We ran hybrid DFT (HSE06) on the Lu-Pt-Al compound LuPt₂Al (space group Fm-3m) and found that its theoretical band gap is 0.0 eV.